Crystal, Space group, System, Functional, Remark, Result, experiment
SSbScSeTe, Cm, -, r²SCAN+D3(BJ), -, average distance from Se to its 3 nearest neighbors 2.695 Å; average distance from S to its 3 nearest neighbors 2.618 Å, -
Ru3Sb, P63/mmc, -, PBEsol, -, bulk modulus 257 GPa, -
AsCa₄OP, I4mm, -, PBEsol, -, volume 21.6 Å³ per atom, -
HgMg₂Se₄Zn, R3m, -, r2SCAN, -, volume 26.2 Å³ per atom, -
Cl₆Cs₂LiSb, Fm3̄m, -, r2SCAN, -, volume 28.9 Å³ per atom, -
AlAu₂Cd, P4/mmm, -, SCAN+rVV10, -, volume 16.8 Å³ per atom, -
In₈Ni₃Pd, Pm3̄m, -, SCAN, doubtful: it includes the strain energy of another functional's geometry, formation enthalpy -0.26 eV/atom, -
STe₄Zn₅, Imm2, -, PBEsol, -, S-wave velocity of the polycrystalline material 2.149 km/s; elastic-constant Debye temperature T_D 241.2 K, -
BiNbTi₂, P4/mmm, -, HSE06, -, calculated VBM–CBM gap 0.00 eV, -
Ag₂B₂SeTe₃, C2, (001) in-plane biaxial strain of -1.5%, LDA, -, volume 21.1 Å³ per atom, -
HgS₄SeZn₄, R3m, -, TASK, -, calculated min. direct gap 1.402 eV, -
AgI (silver iodide), Cmme, -, DD-RSH-CAM, -, calculated VBM–CBM gap 3.60 eV, AgI (cubic): band gap 2.8 eV
zinc blende magnesium selenide, -, (110) in-plane biaxial strain of +1%, rSCAN, -, calculated min. direct gap 3.176 eV, "unstrained MgSe (zinc blende, F-43m): band gap 4.05 eV (300 K)"
FLi₆O₅P, F4̄3m, -, PBEsol, doubtful, reciprocal of the direction-averaged inverse hole effective mass 3.785 m₀, -
AgTi5, P-6m2, -, PBEsol, -, formation enthalpy 0.03 eV/atom, -
AgGa₅S₈, F4̄3m, -, LDA, -, volume 18.6 Å³ per atom, -